Computed values

1. amorphous multicomponent oxide with In, Ga and Zn cations in a mole ratio of 5:1:6, O atom (bonded to 3 In and 1 Zn; 2.58 Å from the defect) at an O vacancy holding one H (charge -1; as H on metal; the missing O was bonded to 3 In; nearest metals In at 1.9 Å, In at 2.2 Å, In at 2.4 Å, In at 2.5 Å and Ga at 3.6 Å): LAK on r²SCAN geometries (remark: such values missed their lab check; a learned potential made the glass; it may ionize in a larger cell; metals trap two of the electrons, and in HSE06 such forms are almost never as stable as charge +1; includes a lasting rearrangement of the glass) quadrupole coupling C_Q of ¹⁷O -2.07 MHz
2. a-InGaZnO4 (low density, 5.24 g/cc), O atom (bonded to 1 In and 2 Ga at 1.89 to 2.19 Å), defect-free, melt-quenched sample 4: r²SCAN with semicore states (remark: such values missed their lab check; a learned potential made the glass) quadrupole coupling C_Q of ¹⁷O 5.38 MHz